Simulation summary

- Sr2Ca intermetallic (P-3m1, No. 164): DFT (PBEsol) ω_ln 7.3 meV, twice the first moment of the Eliashberg function α²F(ω) 27 meV²
- SrPtGeSb2 (I4mm, No. 107): DFT (PBEsol) ω_ln 8.0 meV, defect-free London length λ_L 55 nm, superconducting coherence length in the clean limit 363 nm, relative width of the superconducting gap distribution on the Fermi surface 60 %, twice the first moment of the Eliashberg function α²F(ω) 80 meV²
- cubic Laves phase ThMg2: DFT (PBEsol) ω_ln 7.0 meV, defect-free London length λ_L 67 nm, superconducting coherence length in the clean limit 260 nm, relative width of the superconducting gap distribution on the Fermi surface 51 %, twice the first moment of the Eliashberg function α²F(ω) 73 meV²
- Ca2Ru3CuGe4 (P-4m2): DFT (PBEsol) ω_ln 14.0 meV, defect-free London length λ_L 69 nm, superconducting coherence length in the clean limit 1716 nm, twice the first moment of the Eliashberg function α²F(ω) 122 meV²